Computed values

formula; space group; case; theory; density of states N(E) averaged over approximately EF ± 0.4 eV [states/eV per atom]
TiAl7; Fm-3m; neutral O interstitial, 32-atom cell; TASK; 0.450